DFT results

[HSE06 hybrid DFT] Ni₂Fe₂Co₂Pd in Pm, ordered Pm structure with 46% unlike-atom pairs: theoretical band gap = 0.00 eV
[DD-r2SCANH] Cs₂PdHg₂Cl₈ in C2/m: theoretical band gap = 4.88 eV
[r2SCAN+rVV10] carbon diselenide (CSe₂) in Pa-3: energy relative to the Pbcn structure = -6.01 meV/atom
[DFT (PBEsol)] Ir4Sb4TeS3 in R3: static dielectric constant = 23.9
[MACE-MPA-0 (machine-learned potential)] Ti₂Co₃Ga in R-3m: elastic constant C44 = 53.72 GPa, Poisson's ratio (Hill average) = 0.338, longitudinal speed of sound in a polycrystal = 6.052 km/s, transverse speed of sound in a polycrystal = 2.997 km/s, elastic Debye temperature = 426.4 K
[DFT (PBEsol)] Zr3TiSe8 in Imm2: volume = 25.0 Å³/atom
[OFR2] Co₃Si in Cmcm: theoretical band gap = 0.00 eV [lab value: Co3Si (phase not stated): band gap 0 eV (metallic, no gap)]
[MACE-MPA-0 (machine-learned potential)] Fe5Pt2PdNi2 in P4/mmm: bulk modulus = 194 GPa